a hydrogen-like model (on r2SCAN+rVV10's band mass) gives a Bi atom occupying a Te lattice site (BiTe) in SnGe7Te8 in R3m (remark: a hydrogen-like estimate) an EA − EV of 0.00 eV and an energy separation between the deepest defect level and the nearest band edge of 0.00 eV.
r2SCAN, against HSE06's band edges gives a Ti atom occupying a Sn lattice site (TiSn) in Be2Sn2AsP3 in C2 an EA − EV of 1.05 eV, an energy separation between the deepest defect level and the nearest band edge of 0.42 eV, a defect luminescence band maximum of 0.96 eV and a classical energy barrier to non-radiative capture at the defect of 2.51 eV.
r2SCAN, against HSE06's band edges gives Cu on Zn's site in Zn2WO4 in C2/c an EA − EV of 0.26 eV, an energy separation between the deepest defect level and the nearest band edge of 0.26 eV, a defect luminescence band maximum of 1.33 eV and a classical energy barrier to non-radiative capture at the defect of 1.55 eV.
r2SCAN+rVV10, against HSE06's band edges predicts that interstitial O in In7Te10 in R32 has an EA − EV of 1.25 eV and an energy separation between the deepest defect level and the nearest band edge of 0.47 eV.
r2SCAN, against HSE06's band edges predicts that a K atom occupying a Ba lattice site (KBa) in tetragonal barium dioxide has an EA − EV of 1.39 eV, an energy separation between the deepest defect level and the nearest band edge of 1.39 eV, a defect luminescence band maximum of 1.18 eV and a classical energy barrier to non-radiative capture at the defect of 0.28 eV.
r2SCAN, against HSE06's band edges predicts that a Mg atom occupying an Al lattice site (MgAl) in Al4C2SeS in I-4 has an EA − EV of 1.04 eV and an energy separation between the deepest defect level and the nearest band edge of 1.04 eV.
r2SCAN, against HSE06's band edges gives Co on Al's site in Al2SiTe in I-42d an EA − EV of 0.75 eV and an energy separation between the deepest defect level and the nearest band edge of 0.75 eV.
r2SCAN, against HSE06's band edges gives a Ca atom occupying an Y lattice site (CaY) in Y2Mo4O15 in P21/c an EA − EV of 1.25 eV and an energy separation between the deepest defect level and the nearest band edge of 1.25 eV.
a hydrogen-like model (on r2SCAN's band mass) predicts that N in an interstitial position (N(i)) in copper selenophosphate in Pmn21 (remark: a hydrogen-like estimate) has an EA − EV of 0.04 eV and an energy separation between the deepest defect level and the nearest band edge of 0.04 eV.
a hydrogen-like model (on r2SCAN+rVV10's band mass) gives a Zn atom occupying an As lattice site (ZnAs) in GeAs2Se4 in R-3m (remark: a hydrogen-like estimate) an EA − EV of 0.00 eV and an energy separation between the deepest defect level and the nearest band edge of 0.00 eV.
r2SCAN, against HSE06's band edges gives a vacant Li site (VLi) in beta-lithium metagallate an EA − EV of 1.79 eV and an energy separation between the deepest defect level and the nearest band edge of 1.79 eV.
a hydrogen-like model (on r2SCAN+rVV10's band mass) gives interstitial F in stannite Cu2ZnSiTe4 in I-42m (remark: a hydrogen-like estimate) an EA − EV of 0.04 eV and an energy separation between the deepest defect level and the nearest band edge of 0.04 eV.
a hydrogen-like model (on r2SCAN+rVV10's band mass) gives an Ag atom occupying a Hg lattice site (AgHg) in MgHgTe2 in R3m (remark: a hydrogen-like estimate) an EA − EV of 0.04 eV and an energy separation between the deepest defect level and the nearest band edge of 0.04 eV.
r2SCAN, against HSE06's band edges gives a vacant H site (VH) in Ge2N3H in Cmc21 an EA − EV of 1.93 eV and an energy separation between the deepest defect level and the nearest band edge of 1.93 eV.
r2SCAN, against HSE06's band edges gives an As atom occupying a Se lattice site (AsSe) in wurtzite zinc monoselenide in P63mc an EA − EV of 0.71 eV and an energy separation between the deepest defect level and the nearest band edge of 0.71 eV.
r2SCAN+rVV10, against HSE06's band edges gives a vanadium atom occupying an As lattice site in Ge2As2Se5 in P-3m1 an EA − EV of 0.18 eV and an energy separation between the deepest defect level and the nearest band edge of 0.18 eV.
r2SCAN, against HSE06's band edges predicts that S in an interstitial position (S(i)) in GaAlAsP in R3m has an EA − EV of 1.96 eV and an energy separation between the deepest defect level and the nearest band edge of 0.14 eV.
r2SCAN+rVV10, against HSE06's band edges predicts that a Fe atom occupying an In lattice site (FeIn) in wurtzite indium monoantimonide in P63mc has an EA − EV of 0.29 eV and an energy separation between the deepest defect level and the nearest band edge of 0.08 eV.
r2SCAN, against HSE06's band edges predicts that La on Zr's site in MgZrO3 in R3c has an EA − EV of 1.48 eV and an energy separation between the deepest defect level and the nearest band edge of 1.48 eV.
a hydrogen-like model (on r2SCAN+rVV10's band mass) gives V on Mo's site in 3R-MoSe2 in R3m (remark: a hydrogen-like estimate) an EA − EV of 0.08 eV and an energy separation between the deepest defect level and the nearest band edge of 0.08 eV.
r2SCAN, against HSE06's band edges predicts that an In atom occupying a Si lattice site (InSi) in CdZnSi2As4 in I-4 has an EA − EV of 0.03 eV and an energy separation between the deepest defect level and the nearest band edge of 0.03 eV.
r2SCAN+rVV10, against HSE06's band edges predicts that a Li atom occupying a Rh lattice site (LiRh) in RhSe2Cl7 in P21/c has an EA − EV of 2.01 eV and an energy separation between the deepest defect level and the nearest band edge of 1.24 eV.
a hydrogen-like model (on r2SCAN's band mass) gives a Cd atom occupying a Ga lattice site (CdGa) in gallium(III) antimonide (remark: a hydrogen-like estimate) an EA − EV of 0.01 eV and an energy separation between the deepest defect level and the nearest band edge of 0.01 eV.
r2SCAN+rVV10, against HSE06's band edges gives a Sb atom occupying a Se lattice site (SbSe) in CdZn4Te4Se in Imm2 an EA − EV of 0.52 eV and an energy separation between the deepest defect level and the nearest band edge of 0.52 eV.